First-principles data

At the PET-OMat-S (machine-learned potential) level, MgNb2Rh3 in P4/mmm, No. 123 shows a shear modulus (Hill average) of 58.83 GPa, a Young's modulus (Hill average) of 157.0 GPa, an elastic constant C11 of 229.6 GPa, an elastic constant C12 of 113.9 GPa, an elastic constant C13 of 129.8 GPa and an elastic constant C33 of 217.2 GPa.

At the PET-MAD-S 1.6 (machine-learned potential) level, CaIn5Li in P4/mmm, No. 123 shows a lowest optical phonon at the zone centre (negative if imaginary) of 51.40 cm⁻¹.

According to SevenNet-l3i5+D3(BJ) (machine-learned potential), CsLiRbSb in P2_1/m, No. 11 (remark: doubtful: it relaxed to a cell whose proportions differ from the given one's by over 8%) has a volume of 39.5 Å³ per atom.

At the PBEsol+SOC level, Ca2O4V in I4/mmm, No. 139 (constrained to the Sr2VO4 lattice) shows a density of states within about 0.2 eV of the Fermi level of 0.314 states/eV per atom, a largest spin moment on one atom of 0.800 μB and a largest orbital moment on one atom, in size of 0.025 μB.